According to HSE06 with spin–orbit coupling, electrons in Bi10O12(SeO4)3 in C2 has a S (900 K, doping 1e+18 cm⁻³) of -644 μV K⁻¹, a S (900 K, doping 1e+19 cm⁻³) of -446 μV K⁻¹, a S (900 K, doping 1e+20 cm⁻³) of -250 μV K⁻¹ and a S (900 K, doping 1e+21 cm⁻³) of -75 μV K⁻¹.